Computed values

formula  symmetry  system  functional  remark  result
MnAl  No. 221  gold replacing manganese (AuMn), 1 of 16 replaced  PBEsol+DMFT  -  maximum PM-phase persistent d-shell moment 2.770 μ_B; largest instantaneous d-shell magnetic moment 3.092 μ_B
Tl2Cu2GeTe4  No. 42  neutral antisite thallium on the tellurium sublattice (TlTe) (site 2 of 2), 36-atom cell, chemical potentials of the pure elements  hybrid DFT (HSE06)  doubtful: it includes the strain energy of another functional's geometry  E_f 1.63 eV